1. hexagonal WHgSe$_2$ (P6$_3$/mmc, #194): r2SCAN+rVV10 shear modulus 21 GPa, Young's modulus 54 GPa
2. rhombohedral LaLiTe$_2$ (R-3m, #166): r2SCAN+rVV10 shear modulus 17 GPa, Young's modulus 43 GPa
3. monoclinic InPd$_2$Ni$_2$AcLa$_4$ (P2/m, #10): r2SCAN meta-GGA shear modulus 18 GPa, Young's modulus 48 GPa
4. Sc4O5 (I4/m): r2SCAN meta-GGA shear modulus 104 GPa, Young's modulus 259 GPa
5. rhombohedral TaTi$_7$Ni$_8$O$_{24}$ (R3, #146): r2SCAN meta-GGA shear modulus 83 GPa, Young's modulus 219 GPa
6. Zr8Ge8Sb3AsTe4 (Pm): r2SCAN meta-GGA shear modulus 65 GPa, Young's modulus 159 GPa
7. β-TaON (P21/c): r2SCAN meta-GGA shear modulus 142 GPa, Young's modulus 366 GPa
8. Al3AsS3 (C2221): r2SCAN+rVV10 shear modulus 30 GPa, Young's modulus 75 GPa